## missing O atom with added F near the Al2O3-on-As-terminated-In0.5Ga0.5As(001) interface, located 5.2 Å into the amorphous Al2O3 film from interface 1, the upper As-terminated (001) In0.5Ga0.5As surface
HISS results
remark: one site in one model; shallow levels aren't counted
thermodynamically stable charge state for all Fermi levels in the In0.5Ga0.5As gap: 1 e

## AbC BaC-stacked SnSSe on PtSe2, with SnSSe ordered Se-Sn-S from the bottom, stacking listed bottom to top, anions in uppercase, layers strained to a common in-plane lattice constant
r2SCAN+rVV10 results
remark: not checked against measurements
calculated bandgap energy: 0.87 eV

## bare Rh(111), ordered monolayer of the thiol C7H8S (R-SH → RS* + ½ H2, R = benzyl), 4.02 molecules per nm², 2 per cell
optB88-vdW on rev-vdW-DF2 geometries results
remark: not checked against measurements; noisy by about 0.05 eV
work function of the unfunctionalized surface: 5.45 eV

## amorphous Ni50Zr50 with one Zr atom replaced by Re, sample mean, one value per site
RPBE on r2SCAN geometries results
remark: not checked against measurements; a learned potential made the glass; only 1 site gave a value; sites were chosen for an easy hop of the host's atom
Em (hop into adjacent Zr vacancy): 1.05 eV